{"formula": "SrAuGa2Ge", "sg": "Imm2", "xc": "DFT-r2SCAN", "(ρλ)_max (worst transport axis) [×10⁻¹⁶ Ω m²]": 23.4}